Computed values

Q: What does HSE06 on r2SCAN geometries give for an O atom (bonded to 1 In, 1 Ga and 1 Zn; 2.99 Å from the defect) at interstitial H (charge -1; as H on metal; nearest metals In at 1.7 Å, Zn at 3.2 Å, Ga at 3.4 Å, Ga at 3.7 Å and Zn at 3.8 Å) in amorphous InGaZnO4 of low density (4.75 g/cm³) (remark: such values missed their lab check; a learned potential made the glass; usually not the lowest form at this charge)?
A: The ¹⁷O quadrupolar coupling constant C_Q is -4.73 MHz.

Q: What does r2SCAN meta-GGA give for an O atom (bonded to 2 In and 2 Zn; 2.87 Å from the defect) at an O vacancy holding one H (charge -1; as H on metal; the missing O was bonded to 3 In and 1 Zn; nearest metals Ga at 1.7 Å, In at 1.7 Å, In at 2.5 Å, In at 2.9 Å and Zn at 3.2 Å) in amorphous In-Ga-Zn oxide (In:Ga:Zn = 4:1:1) (remark: such values missed their lab check; a learned potential made the glass; metals trap two of the electrons, and in HSE06 such forms are almost never as stable as charge +1)?
A: The ¹⁷O quadrupolar coupling constant C_Q is 2.44 MHz and the asymmetry parameter of the nuclear quadrupole interaction is 0.83.

Q: What does LAK on r2SCAN geometries give for an O atom (bonded to 3 In; 3.95 Å from the defect) at an O vacancy holding two H (charge 0; as two H on metals; the missing O was bonded to 4 In; nearest metals In at 1.9 Å, In at 2.2 Å, In at 2.4 Å, In at 2.4 Å and Ga at 3.4 Å) in amorphous phase of In-Ga-Zn-O with 3:1:2 cation stoichiometry (remark: such values missed their lab check; a learned potential made the glass)?
A: The ¹⁷O quadrupolar coupling constant C_Q is 4.80 MHz.

Task: estimate the r2SCAN meta-GGA result for an O atom (bonded to 1 In, 1 Ga and 2 Zn; 3.47 Å from the defect) at interstitial H (charge -1; as a hydroxyl; nearest metals Zn at 2.5 Å, Zn at 2.6 Å, In at 2.7 Å, Ga at 3.0 Å and Zn at 3.0 Å) in amorphous phase of In-Ga-Zn-O with 1:3:6 cation stoichiometry (remark: such values missed their lab check; a learned potential made the glass; it may ionize in a larger cell; metals trap two of the electrons, and in HSE06 such forms are almost never as stable as charge +1; includes a lasting rearrangement of the glass).
Answer: ¹⁷O quadrupolar coupling constant C_Q 3.90 MHz and asymmetry parameter of the nuclear quadrupole interaction 0.34

Q: What does LAK on r2SCAN geometries give for an O atom (bonded to 2 In and 2 Zn; 3.28 Å from the defect) at an O vacancy holding one H (charge +1; as H on metal; the missing O was bonded to 1 In, 2 Ga and 1 Zn; nearest metals Zn at 1.9 Å, In at 2.0 Å, Ga at 2.4 Å, Ga at 2.9 Å and Ga at 3.2 Å) in amorphous phase of In-Ga-Zn-O with 1:2:1 cation stoichiometry (remark: such values missed their lab check; a learned potential made the glass; includes a lasting rearrangement of the glass)?
A: The ¹⁷O quadrupolar coupling constant C_Q is -2.41 MHz.

Task: estimate the r2SCAN with semicore states result for an O atom (bonded to 2 In and 1 Ga at 1.84 to 2.29 Å) in amorphous phase of In-Ga-Zn-O with 5:1:3 cation stoichiometry (defect-free, quenched sample 1) (remark: such values missed their lab check; a learned potential made the glass).
Answer: ¹⁷O quadrupolar coupling constant C_Q -3.11 MHz

Task: estimate the HSE06 on r2SCAN geometries result for an O atom (of a hydroxyl; neighbours In at 2.14 Å (which has 6 O), In at 2.25 Å (6 O), In at 2.27 Å (6 O); H at 0.995 Å; 0.99 Å from the defect) at an O vacancy holding two H (charge +2; as one H on metal and a hydroxyl; the missing O was bonded to 1 In and 2 Ga; nearest metals In at 1.8 Å, Ga at 1.8 Å, Ga at 2.7 Å, Ga at 2.9 Å and Ga at 3.5 Å) in amorphous oxide of In and Ga in the atomic ratio 3:1 (remark: such values missed their lab check; a learned potential made the glass).
Answer: ¹⁷O quadrupolar coupling constant C_Q -4.53 MHz and asymmetry parameter of the nuclear quadrupole interaction 0.48

Q: What does r2SCAN meta-GGA give for an O atom (bonded to 4 In; 2.95 Å from the defect) at an O vacancy (charge 0; the missing O was bonded to 3 In; nearest metals In at 1.4 Å, In at 2.1 Å, In at 2.4 Å, In at 3.3 Å and In at 3.3 Å) in amorphous In-Zn oxide (In:Zn = 2:1) (remark: such values missed their lab check; a learned potential made the glass)?
A: The ¹⁷O quadrupolar coupling constant C_Q is -2.32 MHz and the asymmetry parameter of the nuclear quadrupole interaction is 0.30.